Computed values

* MoP (molybdenum phosphide) (#187), freestanding 1.75 nm (0001) film, ordered array of 5.5 fluorine adatoms per nm² on the upper face of 11 atomic layers ending in molybdenum on both sides: r2SCAN relaxed interlayer spacing (layers 1 and 2 from the top) 1.405 Å, relaxed interlayer spacing (layers 2 and 3 from the top) 1.673 Å, relaxed interlayer spacing (layers 3 and 4 from the top) 1.578 Å